DFT results

amorphous In-Ga-Zn-O (In:Ga:Zn = 5:1:6), Zn atom (neighbours O at 1.95, 2.07 and 2.17 Å; H at 1.65 Å; nearest metal Zn at 2.80 Å; 1.65 Å from the defect) at an O vacancy with one H 2.7 Å away (charge 0; as H on metal; the missing O was bonded to 1 In and 3 Zn; the metals nearest to the vacant site are Zn at 1.9 Å, Zn at 2.0 Å, In at 2.2 Å, Zn at 2.2 Å and Zn at 3.1 Å) by HSE06 on r²SCAN geometries (remark: a learned potential made the glass; it may ionize in a larger cell; this form is never the stable one in HSE06) -> s-orbital spin population in the atom's PAW sphere 0.028 electrons, p component of the local spin magnetization in the PAW sphere 0.038 electrons, on-site d spin population (PAW sphere) 0.006 electrons
amorphous In-Ga-Zn-O (In:Ga:Zn = 1:1:4), O atom (neighbours Ga at 1.84 Å (which has 3 O), Ga at 1.86 Å (4 O), Zn at 2.02 Å (4 O); 2.68 Å from the defect) at an O vacancy holding one H (charge 0; as H on metal; the missing O was bonded to 2 Ga and 2 Zn; nearest metals Ga at 1.8 Å, Zn at 1.8 Å, Zn at 2.5 Å, Ga at 2.6 Å and Zn at 3.3 Å) by HSE06 on r²SCAN geometries (remark: a learned potential made the glass; it may ionize in a larger cell; this form is never the stable one in HSE06) -> s-orbital spin population in the atom's PAW sphere 0.007 electrons, p component of the local spin magnetization in the PAW sphere 0.060 electrons
amorphous gallium zinc oxide with an atomic Ga:Zn ratio of 1:1, Ga atom (neighbours O at 1.83 and 1.89 Å; H at 1.56 Å; nearest metal Zn at 2.54 Å; 1.56 Å from the defect) with the most spin in its sphere at an O vacancy with one H 2.5 Å away (charge 0; as H on metal; the missing O was bonded to 1 Ga and 2 Zn; the metals nearest to the vacant site are Ga at 1.6 Å, Zn at 1.7 Å, Zn at 2.3 Å, Ga at 3.2 Å and Ga at 3.4 Å) by LAK on r²SCAN geometries (remark: a learned potential made the glass; this form is never the stable one in HSE06) -> s-orbital spin population in the atom's PAW sphere 0.039 electrons, p component of the local spin magnetization in the PAW sphere 0.114 electrons, on-site d spin population (PAW sphere) 0.013 electrons
amorphous Ga-Zn oxide (Ga:Zn = 2:1), Ga atom (neighbours O at 1.83, 1.85, 1.88 and 1.93 Å; nearest metal Zn at 2.92 Å; 3.78 Å from the defect) at an O vacancy (charge +1; the missing O was bonded to 3 Ga; nearest metals Ga at 1.6 Å, Ga at 2.1 Å, Ga at 2.2 Å, Ga at 3.1 Å and Zn at 3.3 Å) by LAK on r²SCAN geometries (remark: a learned potential made the glass; this form is never the stable one in HSE06) -> s-orbital spin population in the atom's PAW sphere 0.002 electrons, p component of the local spin magnetization in the PAW sphere 0.004 electrons, on-site d spin population (PAW sphere) 0.001 electrons
amorphous In-Ga-Zn-O (In:Ga:Zn = 1:2:1), Ga atom (neighbours O at 1.84, 1.89 and 2.14 Å; H at 1.99 Å; nearest metal Zn at 2.73 Å; 1.87 Å from the defect) with the most spin in its sphere at an O vacancy holding one H (charge 0; as H on metal; the missing O was bonded to 2 Ga and 1 Zn; nearest metals Ga at 1.7 Å, Ga at 1.9 Å, Zn at 2.6 Å, Ga at 3.0 Å and Ga at 3.2 Å) by HSE06 on r²SCAN geometries (remark: a learned potential made the glass; it may ionize in a larger cell; this form is never the stable one in HSE06) -> s-orbital spin population in the atom's PAW sphere 0.189 electrons, p component of the local spin magnetization in the PAW sphere 0.109 electrons, on-site d spin population (PAW sphere) 0.004 electrons
low-density amorphous structure of InGaZnO4 at 5.24 grams per cubic centimetre, In atom (neighbours O at 2.10, 2.21, 2.27, 2.27, 2.27 and 2.43 Å; H at 2.31 Å; nearest metal Zn at 3.01 Å; 2.31 Å from the defect) at an O vacancy with one H 4.1 Å away (charge 0; as H on metal; the missing O was bonded to 2 In and 1 Zn; the metals nearest to the vacant site are In at 1.8 Å, In at 1.9 Å, Zn at 2.2 Å, Zn at 2.5 Å and In at 3.5 Å) by LAK on r²SCAN geometries (remark: a learned potential made the glass; this form is never the stable one in HSE06) -> s-orbital spin population in the atom's PAW sphere 0.006 electrons, p component of the local spin magnetization in the PAW sphere 0.003 electrons, on-site d spin population (PAW sphere) 0.001 electrons
amorphous indium zinc oxide with an atomic In:Zn ratio of 1:1, In atom (neighbours O at 2.10, 2.17, 2.18 and 2.20 Å; H at 1.83 Å; nearest metal In at 3.25 Å; 1.83 Å from the defect) at an O vacancy holding one H (charge 0; as H on metal; the missing O was bonded to 3 In; nearest metals In at 2.0 Å, In at 2.3 Å, Zn at 2.8 Å, In at 2.8 Å and Zn at 3.2 Å) by HSE06 on r²SCAN geometries (remark: a learned potential made the glass; it may ionize in a larger cell; this form is never the stable one in HSE06) -> s-orbital spin population in the atom's PAW sphere -0.002 electrons, p component of the local spin magnetization in the PAW sphere 0.000 electrons, on-site d spin population (PAW sphere) 0.003 electrons
Ga2O3 (amorphous), Ga atom (neighbours O at 1.81, 1.85, 1.86 and 1.86 Å; nearest metal Ga at 2.76 Å; 4.61 Å from the defect) at an O vacancy holding one H (charge 0; as H on metal; the missing O was bonded to 3 Ga; nearest metals Ga at 1.7 Å, Ga at 2.5 Å, Ga at 2.7 Å, Ga at 3.2 Å and Ga at 3.7 Å) by LAK on r²SCAN geometries (remark: a learned potential made the glass; this form is never the stable one in HSE06) -> s-orbital spin population in the atom's PAW sphere 0.002 electrons, p component of the local spin magnetization in the PAW sphere 0.002 electrons, on-site d spin population (PAW sphere) 0.001 electrons
amorphous In-Ga-Zn-O (In:Ga:Zn = 4:2:3), In atom (neighbours O at 2.11, 2.13, 2.14 and 2.22 Å; nearest metal Ga at 3.14 Å; 1.69 Å from the defect) with the most spin in its sphere at an O vacancy with one H 3.5 Å away (charge 0; as H on metal; the missing O was bonded to 1 In, 1 Ga and 2 Zn; the metals nearest to the vacant site are In at 1.7 Å, In at 2.2 Å, In at 2.3 Å, Zn at 2.9 Å and Ga at 3.4 Å) by LAK on r²SCAN geometries (remark: a learned potential made the glass; this form is never the stable one in HSE06) -> s-orbital spin population in the atom's PAW sphere 0.078 electrons, p component of the local spin magnetization in the PAW sphere 0.084 electrons, on-site d spin population (PAW sphere) 0.007 electrons
amorphous indium gallium oxide with an atomic In:Ga ratio of 1:2, H atom (neighbours Ga at 1.58 Å (which has 3 O), Ga at 1.89 Å (4 O), In at 2.42 Å (4 O); nearest O at 2.51 and 2.63 Å) at an O vacancy holding one H (charge 0; as H on metal; the missing O was bonded to 1 In and 3 Ga; nearest metals Ga at 1.4 Å, Ga at 2.2 Å, In at 2.3 Å, Ga at 2.7 Å and Ga at 3.3 Å) by r²SCAN (remark: a learned potential made the glass; it may ionize in a larger cell; this form is never the stable one in HSE06) -> s-orbital spin population in the atom's PAW sphere 0.003 electrons
amorphous In-Ga-Zn oxide (In:Ga:Zn = 2:1:3), In atom (neighbours O at 2.10, 2.12, 2.19, 2.22, 2.22 and 2.29 Å; nearest metal Zn at 2.97 Å; 5.39 Å from the defect) at an O vacancy holding one H (charge 0; as H on metal; the missing O was bonded to 1 In and 2 Zn; nearest metals Zn at 1.9 Å, In at 2.2 Å, Zn at 2.2 Å, In at 2.8 Å and Zn at 3.1 Å) by HSE06 on r²SCAN geometries (remark: a learned potential made the glass; it may ionize in a larger cell; this form is never the stable one in HSE06) -> s-orbital spin population in the atom's PAW sphere 0.003 electrons, p component of the local spin magnetization in the PAW sphere 0.002 electrons, on-site d spin population (PAW sphere) 0.001 electrons
amorphous In-Ga-Zn-O (In:Ga:Zn = 4:1:1), Zn atom (neighbours O at 1.88, 1.90 and 2.05 Å; nearest metal In at 2.90 Å; 1.92 Å from the defect) at an O vacancy with one H 3.5 Å away (charge 0; as H on metal; the missing O was bonded to 2 In, 1 Ga and 1 Zn; the metals nearest to the vacant site are Zn at 1.9 Å, In at 1.9 Å, Zn at 2.7 Å, In at 2.7 Å and In at 3.5 Å) by LAK on r²SCAN geometries (remark: a learned potential made the glass; it may ionize in a larger cell; this form is never the stable one in HSE06) -> s-orbital spin population in the atom's PAW sphere 0.050 electrons, p component of the local spin magnetization in the PAW sphere 0.055 electrons, on-site d spin population (PAW sphere) 0.007 electrons
amorphous In-Zn oxide (In:Zn = 2:1), In atom (neighbours O at 2.01, 2.06 and 2.08 Å; nearest metal In at 2.99 Å; 2.94 Å from the defect) with the most spin in its sphere at an O vacancy holding one H (charge 0; as H on metal; the missing O was bonded to 3 In; nearest metals In at 2.1 Å, In at 2.2 Å, In at 2.8 Å, In at 2.9 Å and In at 3.5 Å) by LAK on r²SCAN geometries (remark: a learned potential made the glass; the structure isn't a minimum in HSE06; this form is never the stable one in HSE06) -> s-orbital spin population in the atom's PAW sphere 0.061 electrons, p component of the local spin magnetization in the PAW sphere 0.079 electrons, on-site d spin population (PAW sphere) 0.008 electrons
amorphous In-Ga-Zn-O (In:Ga:Zn = 3:2:1), H atom (neighbours Ga at 1.57 Å (which has 3 O), Zn at 1.93 Å (4 O); nearest O at 2.43 and 2.63 Å) at an O vacancy with one H 3.4 Å away (charge 0; as H on metal; the missing O was bonded to 1 Ga and 3 Zn; the metals nearest to the vacant site are Zn at 1.7 Å, Ga at 1.8 Å, Zn at 2.0 Å, In at 3.2 Å and Ga at 3.5 Å) by r²SCAN (remark: a learned potential made the glass; this form is never the stable one in HSE06) -> s-orbital spin population in the atom's PAW sphere 0.001 electrons
amorphous indium gallium oxide with an atomic In:Ga ratio of 3:1, O atom (neighbours In at 2.13 Å (which has 6 O), In at 2.17 Å (5 O), In at 2.19 Å (5 O), In at 2.27 Å (6 O); 3.29 Å from the defect) at an O vacancy with one H 3.2 Å away (charge 0; as H on metal; the missing O was bonded to 4 In; the metals nearest to the vacant site are In at 1.9 Å, In at 2.0 Å, In at 2.4 Å, In at 3.8 Å and In at 3.8 Å) by LAK on r²SCAN geometries (remark: a learned potential made the glass; it may ionize in a larger cell; this form is never the stable one in HSE06) -> s-orbital spin population in the atom's PAW sphere 0.005 electrons, p component of the local spin magnetization in the PAW sphere 0.038 electrons
amorphous In-Ga-Zn oxide (In:Ga:Zn = 2:1:1), O atom (neighbours Ga at 1.89 Å (which has 3 O), In at 2.12 Å (5 O), In at 2.24 Å (6 O), In at 2.61 Å (6 O); 3.39 Å from the defect) at an O vacancy with one H 2.0 Å away (charge 0; as H on metal; the missing O was bonded to 1 In, 1 Ga and 1 Zn; the metals nearest to the vacant site are Ga at 1.7 Å, In at 2.3 Å, Zn at 2.6 Å, Zn at 2.9 Å and Ga at 3.4 Å) by r²SCAN (remark: a learned potential made the glass; this form is never the stable one in HSE06) -> s-orbital spin population in the atom's PAW sphere 0.002 electrons, p component of the local spin magnetization in the PAW sphere 0.045 electrons
amorphous In-Ga-Zn-O (In:Ga:Zn = 2:3:1), O atom (neighbours Ga at 1.89 Å (which has 5 O), Zn at 2.11 Å (4 O), In at 2.11 Å (4 O), Zn at 2.13 Å (4 O); 3.5 Å from the defect) at an O vacancy holding one H (charge 0; as H on metal; the missing O was bonded to 1 In, 1 Ga and 1 Zn; nearest metals Ga at 1.9 Å, Zn at 2.0 Å, In at 2.1 Å, In at 3.2 Å and In at 3.2 Å) by LAK on r²SCAN geometries (remark: a learned potential made the glass; it may ionize in a larger cell; this form is never the stable one in HSE06) -> s-orbital spin population in the atom's PAW sphere 0.004 electrons, p component of the local spin magnetization in the PAW sphere 0.049 electrons